| Compound | Symmetry | System | Method | Remark | Result |
|---|---|---|---|---|---|
| tetragonal Ca₆MgCd₃InGa | I4mm | - | SevenNet-l3i5 (machine-learned potential) | - | Hill shear modulus 14.30 GPa; VRH Young's modulus 37.16 GPa; elastic tensor component C11 55.27 GPa; elastic tensor component C12 12.87 GPa; elastic tensor component C13 25.25 GPa; elastic tensor component C33 40.43 GPa |
| tetragonal MoWPt₈ | P4/m | - | PBEsol | - | bulk modulus B 303 GPa |
| ReWCr10 | C2/m | - | TM | doubtful: the run may have ended in a false, metastable or unconverged electronic or spin state | electronic DOS in a window of about ±0.4 eV centered on the Fermi energy 0.932 states/eV per atom; largest atomic spin magnetic moment 0.001 μB |
| orthorhombic SrPdH₄ | Immm | +4.5% [001]/[100] shear strain | PET-OMAD-S (machine-learned potential) | - | E_strained − E_unstrained 0.568 meV/atom; shear stress 0.337 GPa |
| monoclinic SiGeC₃ | Cm | - | rev-vdW-DF2 | - | atomic volume 10.6 A^3/atom |
| tetragonal cadmium germanium nitride (CdGeN₂) | I4̄2d | - | r2SCAN+D3(BJ) | doubtful: it includes the strain energy of another functional's geometry | enthalpy of formation -0.13 eV per atom |
| SrMg2Bi2 | P-3m1 | - | HSE06 | - | atomic volume 32.0 A^3/atom |
| half-Heusler YPdSb | - | (001)-plane biaxial strain: -1.2% | HSE06 | - | calculated band-gap energy 0.40 eV |